Calculated properties

ZnGe0.75Si0.25As2 (I-42d), statistically disordered mixed crystal by r²SCAN -> formation energy from the elements -0.24 eV atom⁻¹
MgZn3Se4 (magnesium zinc selenide) (P-43m), Mg monovacancy (V_Mg) by r²SCAN with HSE06 band edges (remark: further charges may be stable) -> N_unpaired (q = +2) 0.00, N_unpaired (q = -1) 1, N_unpaired (q = -2) 0.00
BiAlS3 (bismuth aluminum sulfide) (Ama2) by HSE -> calculated monolayer bandgap E_g 2.92 eV
intermetallic Mn3Co4Al (I4/mmm), (001)-oriented surface, MnAl-terminated, with 2 Co beneath by r²SCAN -> vacuum work function 3.93 eV
MgAlCrO4 (magnesium aluminum chromium oxide) (Imma), (110)-oriented surface, terminated by a half-occupied layer of Mg, with AlCrO4 beneath, from the bulk band edges by HSE -> ionisation energy 6.31 eV
Li2PdO2 (lithium palladium oxide) (Immm), H interstitial (H_i) by r²SCAN with HSE06 band edges -> 0–0 transition energy for hole capture starting from charge state 0 1.97 eV, lattice relaxation energy for hole capture by the 0 charge state 0.88 eV, photoluminescence peak energy for radiative recombination of a valence-band hole with the defect in charge state 0 1.09 eV, full width at half maximum of the emission band at room temperature for hole capture at charge 0 0.65 eV
intermetallic Sr4Ca5 (I4/mmm), (100)-oriented surface, Sr2Ca-terminated, with 2 Ca beneath by r²SCAN -> vacuum work function 2.64 eV
AgPSe4 (C2/c) by HSE -> calculated monolayer bandgap E_g 1.66 eV
1T-SnSeS, Sn monovacancy (V_Sn) by r²SCAN+rVV10 with HSE06 band edges -> N_unpaired (q = +4) 0.00, N_unpaired (q = +2) 0.00, N_unpaired (q = +1) 1, N_unpaired (q = 0) 0.00
scheelite-type NaReO4, (112)-oriented surface, O-terminated, with O, O and O beneath, from the bulk band edges by r²SCAN -> ionisation energy 8.37 eV
CsKMo3O10 (P-1), (010) surface, ending in K over O, from the bulk band edges by r²SCAN -> electron affinity (EA) 2.73 eV
Mg3(BO3)2 (Pnnm), Sm on Mg's site, site 4f at 0 0.5 0.19, in the growth that favours it most by r²SCAN with HSE06 band edges (remark: further charges may be stable) -> formation energy at the VBM for charge state +1 -2.50 eV, formation energy at the VBM for charge state 0 3.39 eV, formation energy at the VBM for charge state -1 8.54 eV
Zn2SnSiAs4 (I-4), (101)-oriented surface, Zn-terminated, with As beneath, from the bulk band edges by r²SCAN -> ionisation energy 5.01 eV
SiSeS (P21/c), (100)-oriented surface, Se-terminated, with S beneath by r²SCAN+rVV10 -> specific surface energy 0.11 J/m²
TiRuGe (titanium ruthenium germanide) (Ima2), (110)-oriented surface, Ti-terminated, with Ru beneath and, on the other side, RuGe-terminated, with Ge beneath by r²SCAN -> avg. surface energy γ_s 2.15 J/m², directionally averaged mean tensile surface stress f 1.3 N/m
Ba2InIrO6 (barium indium iridium oxide) (C2/m), (001)-oriented surface, terminated by a half-occupied layer of In, with O beneath, from the bulk band edges by r²SCAN -> ionisation energy 4.25 eV
SrAl2O4 (strontium aluminum oxide) (P63), Si atom occupying an Al lattice site (Si_Al), Wyckoff position 6c at (0.02, 0.34, 0.7) by DD-RSH-CAM -> (1+/1-) thermodynamic transition level above the valence band edge 7.59 eV, (1+/1-) thermodynamic transition level below the conduction band edge 0.60 eV
CaSn(BO3)2 (R-3), N atom occupying an O lattice site (N_O), at the defect's most favorable μ limit by r²SCAN with HSE06 band edges -> formation energy at the VBM for charge state +3 0.48 eV, formation energy at the VBM for charge state +2 0.31 eV, formation energy at the VBM for charge state +1 1.42 eV, formation energy at the VBM for charge state 0 2.94 eV, formation energy at the VBM for charge state -1 6.12 eV
NiPd2Zn3 (P4/mmm), (100) surface, ending in half a plane of Zn over NiPd2 by r²SCAN -> direction-averaged surface stress (tensile positive) 2.2 N/m
zinc-blende GaAs, Mo atom occupying a Ga lattice site (Mo_Ga) by DD-RSH-CAM -> (1+/0) thermodynamic transition level above the valence band edge 0.85 eV, (1+/0) thermodynamic transition level below the conduction band edge 0.68 eV, (0/1-) thermodynamic transition level above the valence band edge 1.46 eV, (0/1-) thermodynamic transition level below the conduction band edge 0.07 eV [experiment: GaAs (F-43m): defect level below the conduction band 0.806 eV (for Mo, acceptor, substitutional, Ga site uncertain, luminescence)]
ScGa7N8 (scandium gallium nitride) (Cm), (021)-oriented surface, Ga4N4-terminated, with ScGa3N4 beneath, from the bulk band edges by r²SCAN -> ionisation energy 6.25 eV
Ca2ZrO4 (calcium zirconium oxide) (Pbam), Zr-on-Ca antisite (Zr_Ca) by r²SCAN with HSE06 band edges (remark: further charges may be stable) -> N_unpaired (q = +2) 0.00, N_unpaired (q = +1) 1, N_unpaired (q = 0) 0.00
Sr2ZnBiN (strontium zinc bismuth nitride) (P21/m), (001)-oriented surface, Sr-terminated, with Bi beneath, from the bulk band edges by HSE -> ionisation energy 2.52 eV
MgGe2O5 (P-1), O monovacancy (V_O), site multiplicity 2, Wyckoff letter i, coordinates 0.12, 0.95, 0.25 by r²SCAN with HSE06 band edges (remark: further charges may be stable) -> N_unpaired (q = +2) 0.00, N_unpaired (q = 0) 0.00, N_unpaired (q = -1) 1
Ho2SbO2 (I4/mmm), (001) surface, ending in half a plane of Sb over Ho by r²SCAN -> specific surface energy 1.12 J/m²
YFe2B2 (yttrium iron boride) (I4/mmm), (001)-oriented surface, terminated by a half-occupied layer of Y, with B beneath by r²SCAN -> specific surface energy 2.30 J/m²
double perovskite La2NiMnO6 (P21/c), (111)-oriented surface, terminated by 2 O, with 2 O and O beneath, from the bulk band edges by r²SCAN+U -> electron affinity (EA) 4.26 eV
LaOS (Cmce) by r²SCAN -> formation energy from the elements -2.90 eV atom⁻¹
Sr2V0.733Ir0.267O4 (I4/mmm), statistically disordered mixed crystal by r²SCAN+U (remark: One of its two starts of the spins gave no result, and may have been far lower, so its energies are only upper limits) -> average nearest-neighbor distance d(V–O) 1.93 Å, average nearest-neighbor distance d(Ir–O) 2.01 Å
Ti3RhN (Cmcm), Rh and Ti on each other's sites, charge: 0 by r²SCAN -> antisite pair formation energy (nearby sites) 3.18 eV
HfO2 (Pca21), Sc on Hf's site next to interstitial H by HSE -> total magnetization for charge state q = +1 1 μB, total magnetization for charge state q = 0 0 μB, total magnetization for charge state q = -2 0 μB
shandite Co3InSnS2, S monovacancy (V_S), at the defect's most favorable μ limit by r²SCAN with HSE06 band edges -> defect formation energy at mid-gap 1.89 eV